Calculated properties

With RPBE on rescaled r2SCAN geometries, we obtain for a freestanding 2.99 nm thick membrane with (100) surface orientation, made of Al in Fm-3m, #225 (thickness of 15 atomic planes) an electronic density of states at the Fermi energy, N(E_F) of 0.404 states/(eV atom). With B2GP-PLYP-D3(BJ)//ωB97X-D3(BJ), we obtain for gas-phase dissociative attachment (e + Rh(SiH3)(CO)2 → CO + Rh(SiH3)(CO)⁻) (remark: not checked against measurements) a minimum energy thermochemically required for the reaction at 0 K of 0.32 eV. With a collision-limit estimate on CCSD(T)//PBE0-D3(BJ), we obtain for the gas-phase reaction SbMe2(NMe2) → SbMe2 + NMe2 (remark: not checked against measurements) a common logarithm of an upper bound on the high-pressure-limit rate constant in s⁻¹ at 200 °C of -5.6, a common logarithm of an upper bound on the high-pressure-limit rate constant in s⁻¹ at 300 °C of -1.4 and a common logarithm of an upper bound on the high-pressure-limit rate constant in s⁻¹ at 400 °C of 1.7. With HSE06-D3(BJ)//r2SCAN+rVV10, we obtain for the reaction O-H* + SiCl4 → O-SiCl3* + HCl on a-Al2O3 with a surface OH coverage of 7.2 per nm² (cell footprint 1.11 nm²) (remark: not checked against measurements; one patch of a glass that a learned potential made; other bonds change too; the slab has a lower form) a reaction energy from the separated reactants to the adsorbed products of -1.69 eV, an overall energy change of reaction from isolated reactants to isolated products of -1.22 eV and a byproduct desorption energy, E_des of 0.47 eV. Calculations on an O atom (bonded to 2 In, 1 Ga and 1 Zn; 3.38 Å from the defect) at interstitial H (charge -1; as a hydroxyl; nearest metals Zn at 2.4 Å, Zn at 2.5 Å, Zn at 2.6 Å, In at 3.3 Å and Ga at 3.4 Å) in low-density non-crystalline InGaZnO4 (mass density 5.53 g/cm³) with HSE06 on r2SCAN geometries (remark: such values missed their lab check; a learned potential made the glass; it may ionize in a larger cell; metals trap two of the electrons, and in HSE06 such forms are almost never as stable as charge +1; includes a lasting rearrangement of the glass) yield a NQCC C_Q for ¹⁷O of 2.67 MHz. With ωB97M-V//ωB97X-D3(BJ), we obtain for gas-phase bond cleavage in HfFCl2⁻ yielding HfFCl + Cl⁻ (remark: not checked against measurements) a 0 K dissociation energy of 2.84 eV. Calculations on the reaction cyclo[C(CH3)CH2CH2CHCH]* → MeCpH* + H* on Sc/Si-terminated ScSi(010) (axes c < a < b) (MeCpH: 1-methylcyclopentadiene) with harmonic transition-state theory on optB88-vdW//rev-vdW-DF2 (remark: the same calculation in rev-vdW-DF2 missed its lab check on barriers; the barrier may be too low, as DFT didn't follow the whole path) yield a 300 °C reverse rate constant per site at unit coverages, log10(k/s⁻¹) of 6.1. Calculations on a C atom (in CH3O3S; bonded to 3 H and S) of reacted MeSO3H (split into CH3O3S (on Zr) and H (on O)) on OH-terminated m-ZrO2(-111) (4.5 bridging OH nm⁻²) (at a coverage of 0.75/nm²) with HSE06 ΔSCF on r2SCAN+rVV10 geometries (remark: not checked against measurements; other products may be lower) yield a C 1s CLS (ref.: C bonded to 3 H and S in MeSO3H gas) of -1.00 eV.